DFT results

compound & space group & case & method & remark & result \\
\hline
IrPtGe4 & - & (110) film, about 8 Å thick, with Pd for the outermost Ir & HSE06 hybrid DFT & - & calculated band gap 0.00 eV \\
La$_2$Pt$_3$InGa$_4$ & C222 & tin replacing gallium (site 1 of 3), 1 in 12 & rev-vdW-DF2 & doubtful: it includes the strain energy of another functional's geometry & substitution energy 0.60 eV \\
CaFeO2Cl & C2/m & (100) surface, 14.1 Å film & HSE03 & not the ground state & calculated band gap 1.93 eV \\
Ti$_6$MoCo$_5$ & C2/m & - & DFT (PBEsol) & - & density of states within about 0.4 eV of the Fermi level 0.948 states/eV per atom \\
AgHg$_2$GaS$_4$ & I$\bar{4}$2m & copper replacing silver, 1 in 4 & r2SCAN meta-GGA & - & substitution energy -0.06 eV \\
Zr$_2$Nb$_5$C$_3$ & R$\bar{3}$m & neutral zirconium-site vacancy, 40-atom cell & DFT (PBEsol) & - & density of states within about 0.4 eV of the Fermi level 0.748 states/eV per atom \\
Sr$_3$In$_{11}$ & C2/m & lead replacing indium (10-fold site), 1 in 22 & v2-sregTM & - & density of states within about 0.4 eV of the Fermi level 0.385 states/eV per atom \\
ZnInSiN$_3$ & Cc & - & DFT (PBEsol) & - & shear modulus (Hill average) 87.95 GPa; Young's modulus (Hill average) 226.5 GPa; Poisson's ratio (Hill average) 0.287; longitudinal speed of sound in a polycrystal 7.086 km/s; transverse speed of sound in a polycrystal 3.870 km/s; elastic Debye temperature 564.5 K \\